Simulation summary

crystal & space group & case & functional & remark & result \\
\hline
L12 Cu3Au & Pm-3m & (111) top surface, current along [10-1], single crystal with fully diffuse surfaces & r2SCAN + a Boltzmann size-effect model & not checked against measurements; its bulk resistivity comes from a calculation that missed its lab check & 295 K resistivity of a square nanowire, 5 nm × 5 nm cross-section 21.9 μΩ cm; 295 K resistivity of a square nanowire, 10 nm × 10 nm cross-section 12.5 μΩ cm; 295 K resistivity of a square nanowire, 20 nm × 20 nm cross-section 7.72 μΩ cm \\
WO$_{3}$(ads) → WO$_{2}$(ads) + O(ads) on the W(110) surface & - & - & rev-vdW-DF2 & - & length of the breaking W-O bond in the transition state 2.67 Å; imaginary frequency of the transition state (magnitude, rigid slab) 24 cm-1; net adsorbate charge at the transition state from Bader analysis -2.23 e; ZPE correction to the forward barrier -0.02 eV \\
beta-Si$_{3}$N$_{4}$ & - & $\mathrm{H_{i}}$ defect, charge -1, Cs symmetry, local vibrational mode: the highest of 3 & HSE06 at r2SCAN's lattice & - & harmonic wavenumber 2069 cm-1 \\
polar orthorhombic (Pca21) Hf$_{0.5}$Zr$_{0.5}$O$_{2}$ with Al on 6.25% of the cation sites and compensating vacancies on 1.56% of the O sites & - & 0 GPa, Hf$_{15}$Zr$_{15}$Al$_{2}$O$_{63}$ quasirandom supercell, single configuration, single domain, 1-axis on the long axis, 3-axis on the polarization vector as defined from cubic fluorite & r2SCAN+rVV10 & not checked against measurements & piezoelectric modulus d$_{33}$ -1.9 pm/V; piezoelectric modulus d$_{31}$ -4.4 pm/V; piezoelectric modulus d$_{32}$ -2.5 pm/V; piezoelectric modulus d$_{15}$ -5.0 pm/V; piezoelectric modulus d$_{24}$ 13.4 pm/V; substrate-clamped piezoelectric response d33,f along c -3.80 pm/V \\